First-principles data

Q: What does LAK on r2SCAN geometries give for an In atom (bonded to 4 O; 3.15 Å from the defect) at an O vacancy holding one H (charge -1; as H on metal; the missing O was bonded to 2 In, 1 Ga and 1 Zn; nearest metals In at 1.9 Å, Ga at 1.9 Å, Zn at 2.0 Å, In at 2.7 Å and Ga at 3.6 Å) in amorphous InGaZnO4 (cooled at 270 K/ps) (remark: such values missed their lab check, which had only other elements; a learned potential made the glass; it may ionize in a larger cell; metals trap two of the electrons, and in HSE06 such forms are almost never as stable as charge +1)?
A: The indium-115 quadrupolar coupling C_Q is 119 MHz.